Simulation summary

With r2SCAN, we obtain for NbNi6Te2 (space group I4mm) a Nb-4d N(EF) per eV per Nb atom of 0.63, a Ni-3d N(EF) per eV per Ni atom of 0.47, a Te-5s N(EF) per eV per Te atom of 0.041 and a Te-5p N(EF) per eV per Te atom of 0.49.

Calculations on YCu3P2 (space group #12) with r2SCAN yield an Y-4d N(EF) per eV per Y atom of 0.21, a Cu-3d N(EF) per eV per Cu atom of 0.046 and a P-3p N(EF) per eV per P atom of 0.13.